{"formula": "PdNi2", "sg": "P-3m1", "case": "ε_[0001] = +2%, uniaxial", "xc": "PBEsol", "mean lateral strain ε_lat [%]": -0.484}
{"formula": "EuNi2Ge2", "sg": "I4/mmm", "case": "ε_[110] = -1.5%, uniaxial", "xc": "PBE", "mean lateral strain ε_lat [%]": 0.526}
{"formula": "PbZnSSe", "sg": "P3m1", "case": "ε_[1-100] = +0.75%, uniaxial", "xc": "PBE+D3(BJ)", "mean lateral strain ε_lat [%]": -0.208}
{"formula": "hexagonal Ge2Sb2Te5", "sg": "P-3m1", "case": "+1% uniaxial strain along [11-20]", "xc": "rev-vdW-DF2", "mean lateral strain ε_lat [%]": -0.279}
{"formula": "1T-stannic selenide", "sg": "P-3m1", "case": "ε_[1-100] = +1.5%, uniaxial", "xc": "PBE+D3(BJ)", "mean lateral strain ε_lat [%]": -0.497}
{"formula": "2H-WSe2", "sg": "P63/mmc", "case": "+0.8% uniaxial strain along [1-100]", "xc": "PBE+D3(BJ)", "mean lateral strain ε_lat [%]": -0.131}
{"formula": "D022 titanium trialuminide", "sg": "I4/mmm", "case": "ε_[110] = -0.8%, uniaxial", "xc": "PBE", "mean lateral strain ε_lat [%]": 0.088}
{"formula": "NbWS2Te2", "sg": "P3m1", "case": "ε_[1-100] = +1.6%, uniaxial", "xc": "PBE+D3(BJ)", "mean lateral strain ε_lat [%]": -0.302}